Computed values

## second intermediate in the aqueous cleavage of the Si-O bond of Si(OSi(OH)3)2F-OSi(OH)3 (a cluster model of SiO2) by OH⁻, 3 further explicit waters, etchant at 1 mol/L, associative path; at this point: adduct
ωB97M-V/SMD//B3LYP-D4 results
Wiberg bond order between the central Si and the leaving O: 0.55
intrinsic atomic orbital partial charge on the central silicon atom: 1.92 e
IAO charge q(O) of the leaving atom: -1.03 e

## TS2 for Si–N bond cleavage of Si(NH2)3–NHSi(OH)3 by HF/H3O⁺ in water, a cluster model of Si₃N₄, 3 further explicit waters, etchant at 1 mol/L, its parts already together, associative path; at this point: Si-O forms
ωB97M-V/SMD//B3LYP-D4 results
Wiberg bond order of the Si–O bond being formed: 0.18

## first transition state for Si-O bond cleavage by H3PO4 with H3O⁺ in the SiO2 cluster model Si(OSiH3)(OH)F-OSiH3 in water, 3 further explicit waters, etchant at 1 mol/L, its parts already together, associative path; at this point: Si-O forms
ωB97M-V/SMD//B3LYP-D4 results
Wiberg bond order between the central Si and the leaving O: 0.70
intrinsic atomic orbital partial charge on the central silicon atom: 1.94 e
IAO charge q(O) of the leaving atom: -1.02 e
Wiberg bond order of the Si–O bond being formed: 0.23

## intermediate in the aqueous cleavage of the Si-O bond of Si(OH)3-OH by OH⁻, 2 further explicit waters, etchant at 1 mol/L, associative path; at this point: adduct
ωB97M-V/SMD//B3LYP-D4 results
Wiberg bond order between the central Si and the leaving O: 0.57
intrinsic atomic orbital partial charge on the central silicon atom: 1.87 e
IAO charge q(O) of the leaving atom: -0.97 e

## first intermediate along the pathway for aqueous Si–O cleavage by H3PO4 in SiO2 modeled as the Si(OH)3-OSi(OSiH3)3 cluster, 3 further explicit waters, etchant at 1 mol/L, associative path; at this point: adduct
ωB97M-V/SMD//B3LYP-D4 results
Wiberg bond order between the central Si and the leaving O: 0.62
intrinsic atomic orbital partial charge on the central silicon atom: 1.88 e
IAO charge q(O) of the leaving atom: -1.01 e

## intermediate in the aqueous cleavage of the Si-O bond of Si(CH2CH2CF3)(OH)2-OSiH3 (a cluster model of a low-k film or a silane's monolayer) by H3PO4, 3 further explicit waters, etchant at 1 mol/L, associative path; at this point: adduct
ωB97M-V/SMD//B3LYP-D4 results
Wiberg bond order between the central Si and the leaving O: 0.30
intrinsic atomic orbital partial charge on the central silicon atom: 1.79 e
IAO charge q(O) of the leaving atom: -0.85 e

## fifth transition state in the aqueous cleavage of the Si-O bond of SiF3-OGa(OH)2(H2O) (a cluster model of a silicate of Ga) by HF2⁻, 3 further explicit waters, etchant at 1 mol/L, associative path; at this point: Si-O breaks
ωB97M-V/SMD//B3LYP-D4 results
Wiberg bond order between the central Si and the leaving O: 0.04
intrinsic atomic orbital partial charge on the central silicon atom: 2.08 e
IAO charge q(O) of the leaving atom: -0.71 e

## first transition state in the aqueous cleavage of the Si-O bond of Si(CH3)(OH)2-OSiH3 (a cluster model of a low-k organosilicate) by acid hydrolysis with H3O⁺, no further explicit waters, etchant at 1 mol/L, associative path; at this point: Si-O forms
ωB97M-V/SMD//B3LYP-D4 results
Wiberg bond order between the central Si and the leaving O: 0.46
intrinsic atomic orbital partial charge on the central silicon atom: 1.84 e
IAO charge q(O) of the leaving atom: -0.80 e
Wiberg bond order of the Si–O bond being formed: 0.08

## fourth transition state in the aqueous cleavage of the Si-O bond of SiF3-OSi(OH)3 (a cluster model of SiO2) by OH⁻, 4 further explicit waters, etchant at 1 mol/L, associative path; at this point: Si-O breaks and 2 H transfers
ωB97M-V/SMD//B3LYP-D4 results
Wiberg bond order between the central Si and the leaving O: 0.40
intrinsic atomic orbital partial charge on the central silicon atom: 1.93 e
IAO charge q(O) of the leaving atom: -0.94 e

## second intermediate in the aqueous cleavage of the Si-O bond of SiF3-OSn(OH)3 (a cluster model of a silicate of Sn) by HF with H3O⁺, 3 further explicit waters, etchant at 1 mol/L, its parts already together, associative path; at this point: adduct
ωB97M-V/SMD//B3LYP-D4 results
Wiberg bond order between the central Si and the leaving O: 0.61
intrinsic atomic orbital partial charge on the central silicon atom: 2.07 e
IAO charge q(O) of the leaving atom: -0.86 e

## intermediate, Si-O cleavage in SiH2(GeH3)-OH by H2O with H3PO4 assistance (aq), cluster model of SiGe, 3 further explicit waters, etchant at 1 mol/L, associative path; at this point: adduct
ωB97M-V/SMD//B3LYP-D4 results
Wiberg bond order between the central Si and the leaving O: 0.47
intrinsic atomic orbital partial charge on the central silicon atom: 0.84 e
IAO charge q(O) of the leaving atom: -0.73 e

## the third intermediate in the aqueous cleavage of the Si-O bond of SiF3-OSi(OH)3 (a cluster model of SiO2) by H3PO4, 4 further explicit waters, etchant at 1 mol/L, associative path; at this point: adduct
ωB97M-V/SMD//B3LYP-D4 results
Wiberg bond order between the central Si and the leaving O: 0.39
intrinsic atomic orbital partial charge on the central silicon atom: 1.96 e
IAO charge q(O) of the leaving atom: -0.85 e

## the third intermediate in the aqueous cleavage of the Si-O bond of Si(OSiH3)(OH)F-OSiH3 (a cluster model of SiO2) by water (helped by H3PO4), 3 further explicit waters, etchant at 1 mol/L, associative path; at this point: adduct
ωB97M-V/SMD//B3LYP-D4 results
Wiberg bond order between the central Si and the leaving O: 0.34

## second transition state in the aqueous cleavage of the Si-O bond of Si(OH)3-OB(OH)2 (a cluster model of borosilicate glass) by HF with HCl, 3 further explicit waters, etchant at 1 mol/L, its parts already together, associative path; at this point: H transfer
ωB97M-V/SMD//B3LYP-D4 results
Wiberg bond order between the central Si and the leaving O: 0.45
intrinsic atomic orbital partial charge on the central silicon atom: 1.93 e
IAO charge q(O) of the leaving atom: -0.80 e

## the second transition state in the aqueous cleavage of the Si-O bond of Si(OH)2F-OSi(OH)3 (a cluster model of SiO2) by H3PO4, 2 further explicit waters, etchant at 1 mol/L, associative path; at this point: Si-O breaks and H transfer
ωB97M-V/SMD//B3LYP-D4 results
Wiberg bond order between the central Si and the leaving O: 0.40
intrinsic atomic orbital partial charge on the central silicon atom: 1.93 e
IAO charge q(O) of the leaving atom: -0.92 e

## first intermediate in the aqueous cleavage of the Si-O bond of Si(OH)2-O in the ring Si(OH)2O(SiH2O)4 (a cluster model of SiO2) by two HF, 3 further explicit waters, etchant at 1 mol/L, its parts already together, associative path; at this point: adduct
ωB97M-V/SMD//B3LYP-D4 results
Wiberg bond order between the central Si and the leaving O: 0.51
intrinsic atomic orbital partial charge on the central silicon atom: 1.91 e
IAO charge q(O) of the leaving atom: -0.98 e
bond order (Wiberg) of the new Si–F linkage: 0.48